Computed values

Compound & Space group & Method & Remark & Result \\
\hline
tetragonal Cu$_2$ZnSnS$_4$(100) covered by trigonal Cs$_2$PtC$_2$(10$\bar{1}$0) & - & r2SCAN+rVV10 with HSE06 band edges & - & valence offset (film less substrate) 1.84 eV; conduction offset (film less substrate) 2.02 eV \\
P-3m1 HfSe2(0001) on R-3m RbLaO2(0001) & - & r2SCAN+rVV10 & - & work of separation 0.415 J/m²; shortest distance across 3.57 Å; interface dipole 3.34 eV \\
tetragonal ZrSiSe(001)/SiO$_2$(110) (I$\bar{4}$2d) interface & - & r2SCAN+rVV10 & this method failed a lab check: work of separation & work of separation 1.17 J/m² \\
trigonal SrMg$_2$As$_2$(0001)/rhombohedral B(10$\bar{1}$1) interface & - & r2SCAN+rVV10 & - & shortest distance across 2.17 Å; interface dipole -1.81 eV \\
cubic Fe$_3$O$_4$(110)/cubic InP(110) interface & - & r2SCAN+rVV10 & - & shortest distance across 2.22 Å; interface dipole 0.138 eV \\
ML SnO supported on Ag(111) & - & r2SCAN+rVV10 & - & unrelaxed work of separation 0.815 J/m²; spacing 2.53 Å; work function of the contact 4.53 eV; change of vacuum level on adding the sheet -0.957 eV \\
tetragonal NbP(101)/orthorhombic TaVO$_5$(010) interface & - & r2SCAN+rVV10 & this method failed a lab check: work of separation & work of separation 1.83 J/m² \\
I4/mcm Nb5Si3(110) on I-42m NiSi3P4(102) & - & r2SCAN+rVV10 & this method failed a lab check: work of separation & work of separation 3.24 J/m² \\
GaAsO$_4$ & P6$_2$22, #180 & G0W0 from r2SCAN (with r2SCAN's spin-orbit coupling added) & - & calculated least direct gap by G0W0 with spin-orbit coupling 6.84 eV; calculated excess of the least direct gap over the band gap by G0W0 with spin-orbit coupling 0.08 eV \\
I-4 ZnAl2Te4(100) on I-42m Cu2CdSiTe4(001) & - & r2SCAN+rVV10 with HSE06 band edges & - & valence offset (film less substrate) -1.84 eV; conduction offset (film less substrate) -0.787 eV \\
monolayer PbBi$_2$Te$_4$ stacked on monolayer GaS & - & r2SCAN+rVV10 & - & binding energy 12.8 meV/Å²; spacing 3.57 Å; interface dipole 0.0385 eV \\
GaN/AlGaN (Al content 12.5%) heterojunction, coherently strained to (10$\bar{1}$0)-oriented Al$_{0.5}$Ga$_{0.5}$N & - & HSE06 + spin-orbit coupling & this method failed a lab check: barrier for holes & hole barrier from the first layer into the second 0.118 eV \\
cubic YH$_2$(111)/cubic Gd$_2$O$_3$(110) interface, coincidence cell 2 & - & r2SCAN+rVV10 & this method failed a lab check: work of separation & work of separation 0.853 J/m² \\
HfCuGe$_2$ & P4/nmm, #129 & r2SCAN & - & bulk modulus 131 GPa \\
cubic Ca(110) on cubic Ge(110), coincidence cell 3 & - & r2SCAN+rVV10 with HSE06 band edges & this method failed a lab check: a barrier's change between two metals on one substrate & electron barrier 0.438 eV; hole barrier 0.233 eV \\
Pnma K2SO4(100) on P63/mmc MoS2(0001) & - & r2SCAN+rVV10 with HSE06 band edges & - & valence offset (film less substrate) -0.444 eV; conduction offset (film less substrate) 5.69 eV \\
orthorhombic Si$_2$CN$_4$(100)/cubic ScNiSb(110) interface & - & r2SCAN+rVV10 & - & work of separation 1.39 J/m²; shortest distance across 2.04 Å; interface dipole 1.02 eV \\
tetragonal Sn(101)/orthorhombic BaSiO$_3$(001) interface, coincidence cell 2 & - & r2SCAN+rVV10 & - & shortest distance across 2.24 Å; interface dipole 2.00 eV \\
cubic GaAs(110) covered by tetragonal Sm$_2$O$_2$Te(103) & - & r2SCAN+rVV10 with HSE06 band edges & 4f levels left out & valence offset (film less substrate) -0.249 eV; conduction offset (film less substrate) 0.471 eV \\
tetragonal CuMnAs(110)/hexagonal Ti$_2$GaN(0001) interface & - & r2SCAN+rVV10 & - & work of separation 3.55 J/m²; shortest distance across 2.53 Å; contact potential -0.718 eV \\
hexagonal WSe$_2$(0001) covered by cubic BeTe(110) & - & r2SCAN+rVV10 with HSE06 band edges & - & valence offset (film less substrate) -0.384 eV; conduction offset (film less substrate) 0.585 eV \\
tetragonal PrOBr(001)/rhombohedral BaTiO$_3$(11$\bar{2}$0) interface & - & r2SCAN+rVV10 & - & work of separation 0.249 J/m²; shortest distance across 2.87 Å; interface dipole -0.125 eV \\
Fd-3m MgAl2O4(111) on Pnnm OsSb2(010) & - & r2SCAN+rVV10 with HSE06 band edges & - & valence offset (film less substrate) -3.13 eV; conduction offset (film less substrate) 3.25 eV \\
P42/mnm SnO2(110) on I41/a HfGeO4(112), fit 2 & - & r2SCAN+rVV10 with HSE06 band edges & - & valence offset (film less substrate) 0.418 eV; conduction offset (film less substrate) -2.97 eV \\